Simulation summary

Task: estimate the DD-r²SCANH result for trigonal SrInAlF₆ (P312).
Answer: calculated bandgap energy 6.9 eV

Task: estimate the r²SCAN+rVV10 result for monoclinic InGaAl₄Se₆ (Cm).
Answer: hole effective mass m_h* harmonically averaged over directions 1.363 m₀

Q: What does MACE-MPA-0 (machine-learned potential) give for Rb3IrH6 (Fm-3m) (at 3 GPa)?
A: The volume is 15 Å^3/atom.

Q: What does PET-MAD-S 1.6 (machine-learned potential) give for tetragonal TaV₄W₅ (P4/mmm)?
A: The formation energy is -0.1 eV/atom.

Q: What does HSE06+D3(BJ) give for triclinic C₈H₉NSe (P1̄) (+1.5% biaxial strain parallel to (001))?
A: The calculated minimum direct band gap is 2.932 eV.

Task: estimate the r2SCAN meta-GGA result for PrTiGe (P4/nmm) (+1.6% biaxial strain in the (100) plane) (remark: doubtful).
Answer: total magnetic moment per atom 1.3 μ_B/atom

Q: What does PET-MAD-S 1.6 (machine-learned potential) give for trigonal InAl₂ (P3̄m1) (-1% biaxial strain parallel to (0001))?
A: The softest optical mode frequency at q = 0 (negative if unstable) is 46.52 cm-1.

Task: estimate the HSE06 hybrid DFT result for tetragonal WCo₈ (I4/mmm).
Answer: calculated bandgap energy 0.0 eV

Q: What does GFN1-xTB (tight binding) give for rhombohedral B₅PAs₃Sb (R3m)?
A: The volume is 13 Å^3/atom.

Q: What does HSE06 hybrid DFT give for orthorhombic ordered CuGa₀.₅Al₀.₅S₂ (Ama2)?
A: The formation energy is -0.8 eV/atom.

Task: estimate the DFT-LDA result for rhombohedral PtAuSn₆ (R3̄) (remark: doubtful: it includes the strain energy of another functional's geometry).
Answer: formation energy -0.2 eV/atom

Task: estimate the DFT (PBEsol) result for monoclinic SrTaO₂ (C2/m) (remark: doubtful: it relaxed to a cell whose proportions differ from the given one's by over 8%).
Answer: volume 13 Å^3/atom

Q: What does SCAN+rVV10 give for CaIrO3-type MgSiO₃ (-1% biaxial strain parallel to (001))?
A: The reflectivity at 589 nm is 7.602 %, the optical constant n at 589 nm is 1.761, the optical extinction coefficient at a wavelength of 589 nm is 0.000, the optical constant n at 193 nm is 1.968 and the optical extinction coefficient at a wavelength of 193 nm is 0.042.
When unstrained MgSiO3 (clinoenstatite) is measured, the refractive index is 1.66 (at 589 nm, single value).

Q: What does HSE06 hybrid DFT give for hexagonal ordered Cs₂Rb₀.₅K₀.₅Bi (P6̄)?
A: The ΔE vs. P6̄m2 order is -1.038 meV/atom.

Q: What does BEEF-vdW give for orthorhombic Cu₂SnS₂Se (Cmc2₁)?
A: The calculated bandgap energy is 0.0 eV.

Q: What does SevenNet-l3i5 (machine-learned potential) give for Zr6TiV3Ag2 (I4mm)?
A: The volume is 19 Å^3/atom.